| compound | symmetry | theory | result |
|---|---|---|---|
| FeBiBa2O6 | Fm-3m, cubic | r²SCAN+U | rms displacement along one axis at 0 K (Ba) 0.035 Å; rms displacement along one axis at 0 K (Bi) 0.025 Å; rms displacement along one axis at 0 K (Fe) 0.039 Å; rms displacement along one axis at 0 K (O) 0.063 Å |
| Be2BaN2 | I4/mcm, tetragonal | DFT-r2SCAN | rms displacement along one axis at 0 K (Ba) 0.036 Å; rms displacement along one axis at 0 K (Be) 0.059 Å; rms displacement along one axis at 0 K (N) 0.060 Å |
| MgAl2SiN4 | I-42m | DFT-r2SCAN | rms displacement along one axis at 0 K (Mg) 0.047 Å; rms displacement along one axis at 0 K (Al) 0.042 Å; rms displacement along one axis at 0 K (Si) 0.038 Å; rms displacement along one axis at 0 K (N) 0.048 Å |
| MnZn3Se4 | P-43m, cubic | DFT-r2SCAN | rms displacement along one axis at 0 K (Zn) 0.049 Å; rms displacement along one axis at 0 K (Mn) 0.050 Å; rms displacement along one axis at 0 K (Se) 0.043 Å |
| Ti2GeC MAX phase | P63/mmc | DFT-r2SCAN | rms displacement along one axis at 0 K (Ti) 0.037 Å; rms displacement along one axis at 0 K (Ge) 0.044 Å; rms displacement along one axis at 0 K (C) 0.051 Å |
| σ-Ni2P2O7 | P21/c | r²SCAN+U | rms displacement along one axis at 0 K (Ni) 0.041 Å; rms displacement along one axis at 0 K (P) 0.038 Å; rms displacement along one axis at 0 K (O) 0.057 Å |
| ZnGaAlSe4 | I-4 | DFT-r2SCAN | rms displacement along one axis at 0 K (Zn) 0.048 Å; rms displacement along one axis at 0 K (Ga) 0.044 Å; rms displacement along one axis at 0 K (Al) 0.052 Å; rms displacement along one axis at 0 K (Se) 0.043 Å |
| LiU3O8 | Amm2 | r²SCAN+U | rms displacement along one axis at 0 K (Li) 0.083 Å; rms displacement along one axis at 0 K (U) 0.025 Å; rms displacement along one axis at 0 K (O) 0.063 Å |
| Bi2SrO6 | P-31m, trigonal | DFT-r2SCAN | rms displacement along one axis at 0 K (Sr) 0.042 Å; rms displacement along one axis at 0 K (Bi) 0.030 Å; rms displacement along one axis at 0 K (O) 0.060 Å |
| C-type Er2Si2O7 | - | DFT-r2SCAN | rms displacement along one axis at 0 K (Er) 0.030 Å; rms displacement along one axis at 0 K (Si) 0.039 Å; rms displacement along one axis at 0 K (O) 0.057 Å |
| YInS3 | P21/m | r²SCAN+rVV10 | rms displacement along one axis at 0 K (Y) 0.042 Å; rms displacement along one axis at 0 K (In) 0.044 Å; rms displacement along one axis at 0 K (S) 0.056 Å |
| Cu3CaBa2F14 | C2/c, monoclinic | DFT-r2SCAN | rms displacement along one axis at 0 K (Ba) 0.040 Å; rms displacement along one axis at 0 K (Ca) 0.049 Å; rms displacement along one axis at 0 K (Cu) 0.039 Å; rms displacement along one axis at 0 K (F) 0.065 Å |
| HfSc3Rb3Se8 | R-3m, rhombohedral | r²SCAN+rVV10 | rms displacement along one axis at 0 K (Rb) 0.052 Å; rms displacement along one axis at 0 K (Sc) 0.048 Å; rms displacement along one axis at 0 K (Hf) 0.035 Å; rms displacement along one axis at 0 K (Se) 0.042 Å |
| beta-TiBa2O4 | - | DFT-r2SCAN | rms displacement along one axis at 0 K (Ba) 0.039 Å; rms displacement along one axis at 0 K (Ti) 0.040 Å; rms displacement along one axis at 0 K (O) 0.068 Å |
| Zn2Zr4O | C2/m, monoclinic | DFT-r2SCAN | rms displacement along one axis at 0 K (Zr) 0.037 Å; rms displacement along one axis at 0 K (Zn) 0.045 Å; rms displacement along one axis at 0 K (O) 0.055 Å |
| Sm3Sb5O12 | I-43m, cubic | DFT-r2SCAN | rms displacement along one axis at 0 K (Sm) 0.033 Å; rms displacement along one axis at 0 K (Sb) 0.035 Å; rms displacement along one axis at 0 K (O) 0.059 Å |